Simulation summary

r2SCAN+rVV10 with HSE06 band edges gives Cu₂CdGeSe₄(001) [I4̄2m] on Ge(110) [Fd3̄m], lattice match 2 an Ev(Cu₂CdGeSe₄) - Ev(Ge) of -0.985 eV and an Ec(Cu₂CdGeSe₄) - Ec(Ge) of -0.828 eV.
r2SCAN+rVV10 with HSE06 band edges predicts that Ba₂NF(0001) [R3̄m] on YF₃(101) [Pnma] has an Ev(Ba₂NF) - Ev(YF₃) of 6.75 eV and an Ec(Ba₂NF) - Ec(YF₃) of -1.72 eV.
r2SCAN+rVV10 predicts that HfMo₂(100) [Fd3̄m]/HfO₂(100) [P4₂/nmc] (remark: this method failed a lab check: work of separation) has a work of separation (WoS) of 2.43 J m⁻².
r2SCAN+rVV10 with HSE06 band edges gives Fm-3m LiF(100) on Fd-3m Si(111), fit 2 an Ev(LiF) - Ev(Si) of -5.95 eV and an Ec(LiF) - Ec(Si) of 4.78 eV.
r2SCAN+rVV10 gives Li(100) [Im3̄m]/LuPd(111) [Pm3̄m], lattice match 3 a work of separation (WoS) of 1.70 J m⁻², a shortest nearest-neighbour distance across the interface of 2.49 angstrom and a ΔΦ (Li relative to LuPd) of -0.852 eV.
r2SCAN+rVV10 with HSE06 band edges gives Pnma GdScO3(110) on P3121 GeO2(10-10) (remark: 4f levels left out) an Ev(GdScO₃) - Ev(GeO₂) of 1.85 eV and an Ec(GdScO₃) - Ec(GeO₂) of 2.70 eV.
r²SCAN gives Ti6InSb (Pm-3) (partner: Cu(001), face: (1 1 0)) a r2SCAN work of adhesion to Cu(001) of 3.27 J m⁻² and an adhesion-to-cohesion ratio for contact with copper (001) at the r²SCAN level of 0.94.
r2SCAN+rVV10 with HSE06 band edges predicts that La₂O₂S(0001) [P3̄m1] on Ge(111) [Fd3̄m] has an Ev(La₂O₂S) - Ev(Ge) of -2.76 eV and an Ec(La₂O₂S) - Ec(Ge) of 0.650 eV.
an estimate of the branch point (r2SCAN+rVV10) predicts that anti-Ruddlesden–Popper Ca₄As₂O (I4/mmm) has a branch-point energy relative to the valence band maximum of 0.77 eV.
r2SCAN+rVV10 with HSE06 band edges predicts that Pd(001) on top of SnO₂(101) has an n-type barrier height of 0.299 eV.
r2SCAN+rVV10 with HSE06 band edges predicts that La₄O₄Se₃(110) [Amm2] on AlP(110) [F4̄3m] has an Ev(La₄O₄Se₃) - Ev(AlP) of -0.0709 eV and an Ec(La₄O₄Se₃) - Ec(AlP) of -0.107 eV.
r2SCAN+rVV10 with HSE06 band edges gives P63/mmc Ti3AlC2(0001) on R3m MoS2(0001) (remark: this method failed a lab check: a barrier's change between two metals on one substrate) an n-type barrier height of 0.481 eV and a p-type barrier height of 0.930 eV.